DFT results

Mn9Au2Al5 (P4mm) was studied in DFT (r2SCAN), where its average volume per atom equals 14.3 Å³ per atom.

Within DFT (r2SCAN), SrRh (I41/amd) is found to have an average volume per atom of 27.3 Å³ per atom.

BaWS4 (I41/acd) was studied in DFT (r2SCAN), where its average volume per atom equals 31.6 Å³ per atom.

Within DFT (r2SCAN), CdO7WY2 (Cmcm, #63) is found to have an average volume per atom of 13.3 Å³ per atom.

Within hybrid DFT (HSE06), CN3SrTh3 (R3m, #160) is found to have an average volume per atom of 18.2 Å³ per atom.

Gd3H10Lu5O10Sc2 (P-4m2, #115) was studied in hybrid DFT (HSE06), where its average volume per atom equals 11.5 Å³ per atom.

NaLiBi2Se4 (R-3m) was studied in r2SCAN+rVV10, where its average volume per atom equals 25.1 Å³ per atom.

Within DFT (r2SCAN), AuBGe29Ni26Pt5Si2 (Pm, #6) is found to have an average volume per atom of 13.7 Å³ per atom.